Calculated properties

At the MS1 level, Rb₃BiAs₆Se₁₂ (P3̄) (keeping the K₃BiAs₆Se₁₂ lattice) shows a directional harmonic mean hole mass ⟨1/m_h*⟩⁻¹ of 1.680 mₑ.

At the mBEEF level, AlTaNi₂ (P4/mmm) (remark: doubtful) shows a Fermi velocity averaged over the Fermi surface of 4.660 10⁵ m/s.